Computed values

According to r2SCAN+rVV10, TlTbS2 (space group R-3m) has a m*_DOS (electrons) of 3.1 m₀, an effective DOS N_c (T = 300 K) of 1.4e+20 cm⁻³, an energy of the next conduction band above the lowest one of 0.02 eV, a m_h* of 0.36 m₀, a hole DOS effective mass of 0.39 m₀ and a valence band effective density of states N_v at 300 K of 6.2e+18 cm⁻³. According to DFT (r2SCAN), CaMg2Ga (space group No. 129) has a 400–700 nm absorption cross section per volume of a sphere in water in the small-particle limit of 19 μm²/μm³ and a 700–1350 nm absorption cross section per volume of a sphere in water in the small-particle limit of 3.9 μm²/μm³. According to hybrid DFT (HSE06), NaMnScF6 (space group No. 102) has a calculated minimum vertical gap between the valence and conduction bands of 6.02 eV. According to DFT (r2SCAN), SrMgPd5P2 (space group No. 123) has a Drude plasma frequency of 3.37 eV, a square root of the mean-square Fermi velocity of 5.18 ×10⁵ m/s, a ρ_0λ product of 24.9 ×10⁻¹⁶ Ω m², a lowest Drude plasma frequency of 3.28 eV, a maximum Drude plasma frequency of 3.41 eV and a product of resistivity and electron mean free path along the most favourable axis of 23.5 ×10⁻¹⁶ Ω m². According to r2SCAN shifted to the HSE06 gap, Ba3GaN3 (space group No. 176) has an ordinary refractive index at 589 nm of 3.24 and a c-axis refractive index at 589 nm of 2.39. According to r2SCAN with spin–orbit coupling, FeRh4Zn2Sn (space group No. 123) has a magnetocrystalline anisotropy K of -0.34 MJ/m³, a magnetic anisotropy energy (MAE) of -0.24 meV per magnetic atom and a spin-only saturation magnetization μ₀M_s of 0.47 T. At the r2SCAN+rVV10 level, LiTl2AgS4 (space group No. 82) shows a formation energy from the elements of -0.48 eV/atom. At the r2SCAN+rVV10 level, Rb2AgSbCl6 (space group No. 14) shows an average Bader charge of Rb of 0.88 e, an average Bader charge of Ag of 0.65 e, an average Bader charge of Sb of 1.66 e and an average Bader charge of Cl of -0.68 e. At the DFT (r2SCAN) level, Ba2SrSeO6 (space group No. 225) shows a bandgap pressure coefficient α_P of 73.9 meV/GPa, a calculated derivative of the band gap with respect to ln V of -8.62 eV, a calculated direct band gap deformation potential ∂E_g,dir/∂ln V of -8.62 eV and an inverse volume compressibility of 117 GPa. According to DFT (r2SCAN), Pt5Be4Zn (space group No. 123) has a bare intraband plasma frequency ħω_p of 6.68 eV, a lowest of the three principal unscreened plasma energies of 6.26 eV, a lowest-energy plasmon of 22.46 eV, a LSPR quality factor −ε′/ε″ (λ = 633 nm) of 0.34, a solar energy absorption of an opaque layer of 36 % and a fraction of daylight transmitted by a 10-nm-thick film of 29 %. According to DFT (r2SCAN), Y2Ni2Ge3 (space group No. 63) has a Ge 4p PDOS per atom integrated over occupied states of 3.0 and a mean energy of the filled germanium 4p states measured from the Fermi level of -3.29 eV. At the r2SCAN with spin–orbit coupling level, monoclinic lanthanum(III) phosphate shows an energy separation of the spin-split valence bands of 0.00 meV, a valence-band spin-splitting coefficient α of 0.00 eV Å, a conduction-band spin splitting Δ_c of 0.00 meV and a k-linear conduction-band spin-splitting coefficient of 0.00 eV Å. At the r2SCAN+rVV10 level, Sr4Bi2N (space group No. 65) shows a density of states at the Fermi energy including spin-orbit interaction of 0.50 per eV per atom. At the DFT (r2SCAN) level, BaAgIn4 (space group Cmcm) shows a resistivity–mean free path product along the worst axis of 26.2 ×10⁻¹⁶ Ω m². According to r2SCAN+rVV10, RbCuPuTe2Se (space group No. 11) has a mean energy of the filled plutonium 5f states measured from the Fermi level of -1.35 eV, a Te 5s PDOS per atom integrated over occupied states of 1.7, a mean energy of the filled tellurium 5s states measured from the Fermi level of -10.71 eV, a Te 5p PDOS per atom integrated over occupied states of 4.6, a mean energy of the filled tellurium 5p states measured from the Fermi level of -2.19 eV and a Se 4p PDOS per atom integrated over occupied states of 4.5. At the hybrid DFT (HSE06) level, Na2LaYO4 (space group No. 10) shows a calculated electronic band gap of 5.34 eV. According to r2SCAN+U, V2(PO4)3 (space group No. 14) has a modulus of rigidity (G) of 56.2 GPa, a tensile modulus of 131 GPa, a Poisson's ratio of 0.16, a mass per unit volume of 3.15 g/cm3, an inverse volume compressibility of 61.1 GPa and a universal elastic anisotropy index of 0.38. According to r2SCAN+rVV10, C12H16OSi (space group P21) has a conduction-band effective mass of 7.30 m₀. At the DFT (r2SCAN) level, BiSc6S3 (space group No. 11) shows a Bi 6s partial density of states at the Fermi level per eV per Bi atom of 0.015, a Bi 6p partial density of states at the Fermi level per eV per Bi atom of 0.23, a Sc 3d partial density of states at the Fermi level per eV per Sc atom of 0.74 and a S 3p partial density of states at the Fermi level per eV per S atom of 0.039. At the DFT (r2SCAN) level, LaZnAl11O19 (space group P63mc) shows a formation energy from the elements of -3.27 eV/atom. According to DFT (r2SCAN), Ca4Ag2AuIn (space group No. 166) has a formation energy from the elements of -0.50 eV/atom. At the r2SCAN+rVV10 level, BaLa4Se6 (space group No. 63) shows a Drude plasma frequency of 2.14 eV, a square root of the mean-square Fermi velocity of 3.95 ×10⁵ m/s, a ρ_0λ product of 45.4 ×10⁻¹⁶ Ω m², a lowest Drude plasma frequency of 0.43 eV, a maximum Drude plasma frequency of 2.75 eV and a product of resistivity and electron mean free path along the most favourable axis of 27.6 ×10⁻¹⁶ Ω m². According to DFT (r2SCAN), YNi2Sn (space group No. 194) has a density of states at the Fermi energy including spin-orbit interaction of 0.56 per eV per atom. According to DFT (r2SCAN), WPd2Cu (space group P4/mmm) has a density of states at the Fermi energy of 0.46 per eV per atom.